Fe5Ni6Cu intermetallic (Cmmm, No. 65), gold dopant on a nickel site (next to 2 Cu, 6 Fe and 4 Ni), sublattice concentration 1/18 by r2SCAN meta-GGA → density of states within about 0.4 eV of the Fermi level 0.611 states/eV per atom, spin polarisation near the Fermi level -57.69 %, net spin moment of the cell 56.53 μB, largest spin moment on one atom 3.151 μB
nickel selenide (NiSe2) (P-3m1, No. 164), 2D sheet, 1 monolayer by r2SCAN+D3(BJ) → mean distance to the nearest neighbour 2.370 Å, height between the outermost atoms 2.514 Å, lattice constant a 3.480 Å
HfTaGa intermetallic (Ima2, No. 46) by DFT (PBEsol) → density of states within about 0.4 eV of the Fermi level 0.493 states/eV per atom, shear modulus (Hill average) 105.5 GPa, Young's modulus (Hill average) 260.8 GPa, Poisson's ratio (Hill average) 0.236, longitudinal speed of sound in a polycrystal 4.762 km/s, transverse speed of sound in a polycrystal 2.800 km/s
MgScPt intermetallic (Pnma, No. 62), neutral platinum vacancy, 24-atom supercell, referenced to the pure elements by r2SCAN-L (remark: doubtful: it includes the strain energy of another functional's geometry) → defect formation energy 3.14 eV
lanthanum nickel boride (LaNi4B) (P-31m, No. 162) by r2SCAN meta-GGA → lattice constant a 5.074 Å, lattice constant c 6.932 Å
MgTi2Ga2 (P4/mbm) by DFT (PBEsol) → lowest optical phonon at the zone centre (negative if imaginary) 138.4 cm⁻¹
potassium yttrium scandium telluride (K2YScTe8) (P422, No. 89) by MS2 (remark: doubtful: it includes the strain energy of another functional's geometry) → energy of mixing from KScTe4 and KYTe4 in the P4/nbm structure 1.542 meV/atom
2H-WSe2 (P63/mmc), Te substituting for W, 1 in 8 by r2SCAN+D3(BJ) → lattice constant a 3.382 Å, lattice constant c 12.94 Å, mean distance from the doped site to its 6 nearest neighbours 2.702 Å, change in volume per atom 3.839 %